{"formula": "conversion of adsorbed RhCl(CO)2 and adsorbed silicon into adsorbed Rh(CO)2 and adsorbed SiCl on Rh(111)", "xc": "rev-vdW-DF2", "transition-state Rh–Cl bond length for the bond being broken [Å]": 2.34, "Cl-Si bond length in the transition state (forming bond) [Å]": 2.83, "transition-state imaginary-mode wavenumber with immobile slab atoms, sign dropped [cm^-1]": 32, "net Bader charge of the adsorbate at the transition state [e]": 0.36, "ΔE_ZPE‡ for the forward reaction [eV]": -0.01}